According to r2SCAN, a neutral Mg vacancy in HgMg₂SeTe₂ (No. 119) (under +2.4% of biaxial strain in the (001) plane (on the ordered crystal's own axes), 30-atom cell) (remark: doubtful: the moment doesn't fit the electron count, so bands are partly filled on this k-mesh) has a cell spin magnetic moment of 1.247 Bohr magnetons and a largest local spin magnetic moment μ_spin of 0.144 Bohr magnetons.
At the PBEsol level, a neutral Ge vacancy (site 2 of 2) in GeSi₂N₄ (No. 6) (28-atom cell) shows a cell spin magnetic moment of 3.99 Bohr magnetons and a largest local spin magnetic moment μ_spin of 0.944 Bohr magnetons.
At the r2SCAN level, a Bi atom occupying a Pb lattice site in α-lead difluoride (1 in 8) shows a cell spin magnetic moment of 1 Bohr magnetons and a largest local spin magnetic moment μ_spin of 0.533 Bohr magnetons.
According to PBE+U, a F atom occupying an O lattice site (site 3 of 3) in KLaTi₂O₆ (potassium lanthanum titanium oxide) (No. 38) (1 in 18) (remark: doubtful) has a cell spin magnetic moment of 0.000 Bohr magnetons and a largest local spin magnetic moment μ_spin of 0.000 Bohr magnetons.